First-principles data

compound	space group	system	functional	remark	result
CuMgNiZn	F-43m	at a pressure of 2.5 GPa	DFT-HSE06	-	lowest Γ-point phonon frequency excluding acoustic modes (imaginary reported as negative) 136.4 1/cm
In2Ni	Fm-3m	(001) in-plane biaxial strain of +1%	DFT-r2SCAN	-	lowest Γ-point phonon frequency excluding acoustic modes (imaginary reported as negative) 132.2 1/cm
As4Ca2HfZr	P2/m	constrained to the Ca2HfZrP4 lattice	PET-OMat-S (machine-learned potential)	-	lowest Γ-point phonon frequency excluding acoustic modes (imaginary reported as negative) 83.76 1/cm
Ag2K2Se4Ti	C222	-	MACE-MPA-0 (machine-learned potential)	-	lowest Γ-point phonon frequency excluding acoustic modes (imaginary reported as negative) 19.53 1/cm
ordered Sn0.25Ge0.375Si0.375	R3m	-	SevenNet-0 (machine-learned potential)	-	lowest Γ-point phonon frequency excluding acoustic modes (imaginary reported as negative) 28.09 1/cm
MgO6V2	C2/m	(001) in-plane biaxial strain of -1.6%	DFT-r2SCAN	doubtful: this method may have relaxed the cell to another structure than the given one	lowest Γ-point phonon frequency excluding acoustic modes (imaginary reported as negative) 111.6 1/cm; ε∞ (isotropic average) 3.925
AsAuSb	P3m1	-	DFT-HSE06	-	lowest Γ-point phonon frequency excluding acoustic modes (imaginary reported as negative) 81.78 1/cm
FeO3Ti	Amm2	-	SevenNet-0 (machine-learned potential)	-	lowest Γ-point phonon frequency excluding acoustic modes (imaginary reported as negative) 40.45 1/cm